DFT results

Task: estimate the r2SCAN ΔSCF on r2SCAN+rVV10 geometries result for a surface O atom (bonded to Mo of the adsorbate; 3.6 Å above the adsorbate-free surface's top heavy atom) beside reacted MoF6 (split into F5MoO (with O from the slab, on La) and F (on La)) on clean hexagonal La2O3(0001) (θ = 0.83 nm⁻²) (remark: its lab check passed, but had no case like this; the substrate's O line converged slowly; other products may be lower).
Answer: initial-state part of the O 1s shift (relative to the substrate's own line) 3.94 eV